Computed values

r2SCAN run on RhPdBa2O6 [C2/m] finished: formation energy = -1.7 eV per atom
r2SCAN run on ZrScCSe [P-3m1] finished: unscreened plasma energy of free electrons = 2.68 eV, least unscreened plasma energy over polarisations = 0.66 eV, lowest plasmon = 19.38 eV, sunlight absorbed by an opaque piece = 58 %, daylight through a 10 nm film = 39 %, width of hyperbolic range = 0.24 eV